First-principles data

1. amorphous SiO2 bearing 4.1 OH groups per square nanometer, Mo atom (in Cl2MoO; bonded to O and 2 Cl, and to 2 O of the surface) of the adsorbed product of the step O-H* + O-MoOCl3* → (O)2MoOCl2* + HCl (earlier: MoOCl4 binds at O-H and loses Cl as HCl), at a coverage of 0.69/nm²: r2SCAN on r2SCAN+rVV10 geometries (remark: one small patch, and a learned potential made the glass; the surface is metastable, as it has a lower form; the product may have lower forms) ground-state partial charge on Mo from Bader analysis 2.62 e
2. LuPt2B [P6222], r2SCAN-optimized geometry: r2SCAN with spin–orbit coupling mean Fermi velocity v_F 3.07 ×10⁵ m/s
3. the gas-phase reaction AlEt3(NH2Me) → AlEt3 + MeNH2: PBE0-D3(BJ) Al-N bond distance to the departing ligand in the reactant complex 2.061 angstrom, total Wiberg-Mayer bond order to the leaving ligand 0.41, relaxed stretching force constant of the bond being broken 106 N/m, Bader charge of the leaving ligand in the reactant 0.02 e, electronic dissociation energy to unrelaxed fragments 150 kJ/mol
4. reaction RuO(dmbd)* → Ru(dmbd)* + O* on Ru(10-15), dmbd: 2,3-dimethylbutadiene: harmonic transition-state theory on rev-vdW-DF2 (remark: this method missed its lab check on barriers; the barrier may be too low, as DFT didn't follow the whole path) decadic logarithm of the forward rate coefficient in s⁻¹ at 200 °C 8.2, decadic logarithm of the forward rate coefficient in s⁻¹ at 300 °C 9.1, decadic logarithm of the forward rate coefficient in s⁻¹ at 400 °C 9.7, log10 of the site-normalized backward rate constant in s⁻¹ at unit coverages, 300 °C 5.4
5. Pd2Al3 [P-3m1], randomly placed Pd vacancies, 6.0 per 100 lattice sites, or 15% of the Pd sites: DFT-PBEsol typical spacing from one palladium atom to the closest other palladium atom 2.88 angstrom, typical nearest-neighbor distance from Pd to Al 2.51 angstrom, typical spacing from one aluminum atom to the closest other aluminum atom 2.82 angstrom
6. Ga_Si in Mo3Si(110) (Si-terminated, top-plane site): BEEF-vdW on rescaled rev-vdW-DF2 geometries (remark: the same calculation in rev-vdW-DF2 missed its lab check on pure metals) substitutional impurity formation energy (μ_Ga set by gaseous GaH3 minus 3/2 H2, μ_Si by bulk solid Si) -1.01 eV, ΔE_seg (this site minus the equivalent site at 3.2 Å depth) -0.26 eV
7. HF adsorbed on diamond(100)-(2×1), with one H on each dimer atom, coverage 0.99 per nm², intact: r2SCAN+rVV10 minimum non-bonding H···H separation, adsorbate to surface 1.92 angstrom, largest change in F–H bond distance upon adsorption 0.005 angstrom
8. oxidation of the Si-Si linkage in SiH2(OH)-SiH2F (a molecular model of silicon) in aqueous media with H2O2 as the oxidant, 3 additional explicit water molecules, 1 M etchant, stepwise oxidation: DLPNO-CCSD(T)/CBS//B3LYP-D4 plus ωB97M-V/SMD solvation (remark: this method missed its lab check; in ωB97M-V/SMD it lies below a neighboring minimum, so is no barrier from that side) Gibbs energy of activation for TS1 measured from the separated reactants (Si-O formation and H transfer, 25 °C) 46.2 kJ/mol